First-principles data

1. rhombohedral LaHBrI (space group R3m, rhombohedral): LDA (remark: without LO-TO splitting) highest zone-center phonon 1010 cm⁻¹
2. rhombohedral KFe2IO6 (space group R3, rhombohedral): HSE06 density 4.662 g/cm³, mean distance to the nearest neighbour 1.931 Å, lattice constant a 5.571 Å, lattice constant c 14.86 Å, mean distance from the K site to its 6 nearest neighbours 2.699 Å